Calculations on Al0.42Ba0.35Si0.23O1.44 glass with r2SCAN (remark: a learned potential made the glass) yield a static dielectric constant ε0 of 10.540.
Calculations on amorphous Si68B22Al10 oxide with r2SCAN (remark: a learned potential made the glass) yield a static dielectric constant ε0 of 4.066.
With r2SCAN+rVV10, we obtain for S0.67Sb0.33 glass (remark: a learned potential made the glass) a static dielectric constant ε0 of 24.3.
Calculations on Se0.69Si0.24As0.07 glass with r2SCAN (remark: a learned potential made the glass) yield a static dielectric constant ε0 of 6.409.
With r2SCAN, we obtain for Ti0.41Sr0.31Zr0.28O1.69 glass (remark: a learned potential made the glass) a static dielectric constant ε0 of 19.390.
With r2SCAN, we obtain for silicon zirconium oxynitride glass (Si0.78Zr0.22O1.505N0.33) (remark: a learned potential made the glass) a static dielectric constant ε0 of 6.824.
Calculations on Hf0.83La0.1Sc0.07Ox glass with r2SCAN (remark: a learned potential made the glass) yield a static dielectric constant ε0 of 18.837.
With r2SCAN, we obtain for amorphous Hf73Si27 oxide (remark: a learned potential made the glass) a static dielectric constant ε0 of 14.072.
With r2SCAN, we obtain for Sn0.63Hf0.19Al0.1In0.08O1.91 glass (remark: a learned potential made the glass) a static dielectric constant ε0 of 15.240.
Calculations on Al0.69Li0.31O1.19 glass with r2SCAN (remark: a learned potential made the glass) yield a static dielectric constant ε0 of 9.050.
Calculations on Hf0.42Y0.38Zr0.2O1.81 glass with r2SCAN (remark: a learned potential made the glass) yield a static dielectric constant ε0 of 21.161.
With r2SCAN, we obtain for aluminum silicon oxynitride glass (Al0.62Si0.38O1.403N0.191) (remark: a learned potential made the glass) a static dielectric constant ε0 of 7.351.